DFT results

V$_{\mathrm{In}}^{0}$ (site 1 of 7) in In$_{7}$As$_{6}$Sb (space group P1) (28-atom supercell, elemental reference states) was studied in mBEEF (remark: doubtful: it includes the strain energy of another functional's geometry), where its formation energy equals 3.4 eV. The (010) surface of Cs2TlAs (space group Amm2) (11.2 Å film) was studied in HSE12, where its ionization potential equals 2.0 eV. Al$_{\mathrm{Ga}}$ (12-fold site) in YCu$_{4}$Ga$_{6}$ (space group P$\bar{6}$m2) (site fraction 1/18) was studied in DFT (LDA) (remark: doubtful: it includes the strain energy of another functional's geometry), where its energy of substitution equals -0.1 eV. Sc$_{3}$Sb$_{2}$Te (space group C2/c) was studied in DFT-PBEsol, where its density of states within about 0.4 eV of the Fermi energy equals 0.432 states/eV per atom. Y$_{\mathrm{Zr}}$ in ZrRu$_{3}$C (space group Pm$\bar{3}$m) (site fraction 1/8) was studied in DFT (r2SCAN), where its unit-cell parameter a equals 4.080 Å, its average nearest-neighbor distance at the 12-coordinate dopant site equals 2.938 Å and its per-atom volume change ΔV/V$_{0}$ equals 0.577 %. Within hybrid DFT (HSE06), the Na$_{2}$HgF$_{4}$(001) surface (space group C2/m) (5.1 Å thick film) is found to have a surface energy of 0.2 J/m^2. Within DFT (r2SCAN), the (001) surface of CsZnBr3 (space group C2/m) (17.4 Å film) is found to have a CBM depth below vacuum of 2.0 eV. TaNbO$_{5}$ (space group C2) was studied in hybrid DFT (HSE06), where its calculated largest gap near E$_{F}$ equals 4.287 eV and its calculated energy separation between the highest filled and lowest empty states equals 4.287 eV.